When Hg5SSeTe3 (R3m) ((0001) biaxial strain, ε = +0.8%) is calculated with DFT-r2SCAN, the strain normal to the (0001) plane is -0.655 %.